Mn on the Ni site at the coincidence interface between NiAl(110) and Ta-terminated TaN(0001) in the WC structure, substituting on the most open Ni site, one solute atom per 1.51 nm², matched at 13:20 surface cells, rotated by 16.1°, TaN strained by 1.5% and -0.6% | DFT (r2SCAN) (remark: not checked against measurements; an idealized interface, with no sites tried inside the TaN) | segregation energy relative to a substitutional site in bulk NiAl (negative = favorable segregation): -0.57 eV